{"compound": "amorphous In-Ga-Zn oxide (In:Ga:Zn = 2:2:1)", "system": "O atom (bonded to 1 In and 2 Ga; 3.79 Å from the defect) at interstitial H (charge +1; as a hydroxyl; nearest metals Ga at 2.4 Å, In at 2.5 Å, Ga at 2.7 Å, Ga at 2.8 Å and In at 3.2 Å)", "method": "DFT-r2SCAN", "remark": "such values missed their lab check; a learned potential made the glass", "C_Q(¹⁷O) [MHz]": 5.33, "quadrupole asymmetry parameter η": 0.31}
{"compound": "amorphous oxide with a metal composition of In:Ga:Zn = 1:3:6", "system": "O atom (bonded to 1 Ga and 3 Zn; 3.99 Å from the defect) at an O vacancy holding two H (charge +2; as one H on metal and a hydroxyl; the missing O was bonded to 1 In, 1 Ga and 2 Zn; nearest metals Ga at 1.9 Å, Zn at 2.0 Å, Zn at 2.2 Å, In at 3.1 Å and Ga at 3.5 Å)", "method": "LAK on r2SCAN geometries", "remark": "such values missed their lab check; a learned potential made the glass", "C_Q(¹⁷O) [MHz]": 3.04}
{"compound": "InGaZnO4 (amorphous, low density, 5.53 g/cm³)", "system": "O atom (bonded to 1 In, 1 Ga and 1 Zn at 1.85 to 2.17 Å), defect-free, melt-quenched sample 1", "method": "r2SCAN with semicore states", "remark": "such values missed their lab check; a learned potential made the glass", "C_Q(¹⁷O) [MHz]": 3.81}
{"compound": "amorphous oxide with a metal composition of In:Ga:Zn = 1:4:1", "system": "O atom (bonded to 3 Ga at 1.85 to 1.92 Å), defect-free, melt-quenched sample 1", "method": "LAK on r2SCAN geometries", "remark": "such values missed their lab check; a learned potential made the glass", "C_Q(¹⁷O) [MHz]": 5.38}
{"compound": "amorphous In-Ga-Zn oxide (In:Ga:Zn = 1:2:1)", "system": "O atom (bonded to 1 In and 2 Ga; 3.50 Å from the defect) at an O vacancy (charge +2; the missing O was bonded to 1 In and 2 Ga; nearest metals Ga at 2.0 Å, In at 2.4 Å, Ga at 2.6 Å, Zn at 2.6 Å and In at 3.2 Å)", "method": "LAK on r2SCAN geometries", "remark": "such values missed their lab check; a learned potential made the glass; includes a lasting rearrangement of the glass", "C_Q(¹⁷O) [MHz]": 3.65}
{"compound": "indium zinc oxide (amorphous, 1 In per 1 Zn)", "system": "O atom (neighbours Zn at 1.98 Å (which has 4 O), In at 2.14 Å (5 O), In at 2.15 Å (5 O), In at 2.22 Å (5 O); 2.43 Å from the defect) at an O vacancy holding one H (charge +1; as H on metal; the missing O was bonded to 4 In; nearest metals In at 2.1 Å, In at 2.1 Å, In at 2.4 Å, In at 2.5 Å and In at 3.6 Å)", "method": "HSE06 on r2SCAN geometries", "remark": "such values missed their lab check; a learned potential made the glass", "C_Q(¹⁷O) [MHz]": 1.73, "quadrupole asymmetry parameter η": 0.71}
{"compound": "amorphous oxide with a metal composition of In:Ga:Zn = 5:1:6", "system": "O atom (bonded to 2 In and 1 Zn at 1.91 to 2.12 Å), defect-free, melt-quenched sample 1", "method": "HSE06 on r2SCAN geometries", "remark": "such values missed their lab check; a learned potential made the glass", "C_Q(¹⁷O) [MHz]": 2.24}
{"compound": "amorphous In-Ga-Zn oxide (In:Ga:Zn = 10:1:1)", "system": "O atom (bonded to 4 In; 3.04 Å from the defect) at an O vacancy (charge 0; the missing O was bonded to 3 In; nearest metals In at 1.8 Å, In at 2.3 Å, In at 2.3 Å, In at 3.1 Å and In at 3.6 Å)", "method": "HSE06 on r2SCAN geometries", "remark": "such values missed their lab check; a learned potential made the glass; it may ionize in a larger cell", "C_Q(¹⁷O) [MHz]": 3.68}